Cu2BeSnTe4 (copper beryllium tin telluride) [I-4] by r2SCAN+rVV10 → VB1–VB2 splitting 0.00 eV
B2O25S6Zn4 [P-3] by r2SCAN → VB1–VB2 splitting 0.00 eV
Sr2SnSe2S2 [P21/m] by r2SCAN+rVV10 → VB1–VB2 splitting 0.55 eV
I2LaO2Y [P4mm] by r2SCAN+rVV10 → VB1–VB2 splitting 0.00 eV
C12H14N4S2 [P-1] by r2SCAN+rVV10 → VB1–VB2 splitting 0.40 eV
Na3ZnIn3Cl8 (sodium zinc indium chloride) [R-3m] by r2SCAN+rVV10 → VB1–VB2 splitting 0.00 eV
Sr4Sn2Se9 (strontium tin selenide) [Pbam] by r2SCAN+rVV10 → VB1–VB2 splitting 0.00 eV
Na2PbBr4 (sodium lead bromide) [Cmmm] by r2SCAN+rVV10 → VB1–VB2 splitting 0.87 eV
Cs3SrMg2H9 (cesium strontium magnesium hydride) [P-3m1] by r2SCAN → VB1–VB2 splitting 0.00 eV
CsEr3Se5 (cesium erbium selenide) [Pnma] by r2SCAN+rVV10 → VB1–VB2 splitting 0.00 eV
TbAg(C2O4)(SO4)·H2O [C2/m] by r2SCAN+rVV10 → VB1–VB2 splitting 0.03 eV
LiSrGaP2 (lithium strontium gallium phosphide) [C2/m] by r2SCAN → VB1–VB2 splitting 0.01 eV
Sc2Pt2SbAs [Pm] by r2SCAN → VB1–VB2 splitting 0.00 eV
uklonskovite (NaMg(SO4)F·2H2O) by r2SCAN → VB1–VB2 splitting 0.07 eV
Ba2BiO4 [C2] by r2SCAN → VB1–VB2 splitting 0.00 eV
CCa2F2N2 [P-3m1] by r2SCAN → VB1–VB2 splitting 0.00 eV
AsBa4ClTe2 [P2/m] by r2SCAN+rVV10 → VB1–VB2 splitting 0.00 eV
As2O6Sr [P-31m] by r2SCAN → VB1–VB2 splitting 0.01 eV
Ga2Mg2SSe4 [P-3m1] by r2SCAN+rVV10 → VB1–VB2 splitting 0.00 eV
CuFNb2O6Sr [I-4m2] by r2SCAN → VB1–VB2 splitting 0.30 eV
FSSm [P4/nmm] by r2SCAN → VB1–VB2 splitting 0.00 eV
CsKSrI4 [I4mm] by r2SCAN+rVV10 → VB1–VB2 splitting 0.00 eV
Rb3TaTe2S2 [Fmm2] by r2SCAN+rVV10 → VB1–VB2 splitting 0.28 eV
SrCaZn2As3 (strontium calcium zinc arsenide) [C2/m] by r2SCAN → VB1–VB2 splitting 0.29 eV